DFT results

Within transition-state theory on rev-vdW-DF2//r2SCAN+rVV10, the reaction O-H* + Ru(cymene)(chd) → O-Ru(cymene)(chd·H)* (Ru(cymene)(chd) = (1,3-cyclohexadiene)(p-cymene)ruthenium) on amorphous SiO<sub>2</sub> with 4.1×10¹⁴ OH/cm² (1.45 nm² supercell, gas pressure 10 Pa) (remark: this method missed its lab check on sticking probabilities; a lower path may exist; one patch of a glass that a learned potential made; the saddle may be that of another motion; the slab has a lower form) is found to have a Arrhenius activation energy of the reaction from the adsorbed state (250 °C) of 0.67 eV, a log10 of the rate constant of the reaction from the adsorbed state in s⁻¹ (250 °C) of 5.6, a log10 of the reverse rate constant in s⁻¹ (250 °C) of 8.0 and a log10 of the forward rate per site in s⁻¹, ignoring the reverse reaction (250 °C) of 0.3.
Within transition-state theory on r2SCAN+rVV10, the reaction N-H* + HfCl4 → N-HfCl3* + HCl at a full inhibitor layer of 1,2,4-triazole (bound by triazole + NH2* → C2H2N3* + NH3; 3.4 per nm²) on amorphous Si3N4 with 4.3 NH2 and 4.3 NH per nm² (1.16 nm² cell, gas at 10 Pa) (remark: not checked against measurements; its edge-sharing tetrahedra may be unusually reactive; one patch of a glass that a learned potential made; the slab has a lower form; with estimated vibrations) is found to have a Arrhenius activation energy of the reaction from the adsorbed state (250 °C) of 2.04 eV, a log10 of the prefactor of the reaction from the adsorbed state in s⁻¹ (250 °C) of 13.1, a log10 of the rate constant of the reaction from the adsorbed state in s⁻¹ (250 °C) of -6.5, a log10 of the reverse rate constant in s⁻¹ (250 °C) of 8.1, a Arrhenius activation energy of desorption of the gaseous product (250 °C) of 0.31 eV and a log10 of the prefactor of desorption of the gaseous product in s⁻¹ (250 °C) of 15.8.